r²SCAN+rVV10 predicts that Cl-covered NiAl(110) at a coverage of 13.0 Cl atoms/nm², starting from the clean surface (0.92 nm^2 surface supercell) (remark: a rebuilt layer, which a real surface needn't reach; from a provisional projection) has an initial-state average ICOHP of the back bonds to Ni left unbroken, for surface Al that gains 1 added Cl neighbors of -1.42 eV and a final-state average ICOHP of the unbroken back bonds to Ni of surface Al atoms having 1 added Cl neighbours of -1.44 eV.

r²SCAN+rVV10 gives initially bare Ni(100), after adsorbing 16.7 N per nm² (0.96 nm² cell) (remark: a rebuilt layer, which a real surface needn't reach; from a provisional projection; its electronic state is in doubt) an initial mean ICOHP of intact Ni–Ni backbonds, surface Ni later bonded to 2 added N of -1.07 eV and a bond-averaged ICOHP for intact back bonds from surface Ni with 2 added N to neighboring Ni, after modification of -0.58 eV.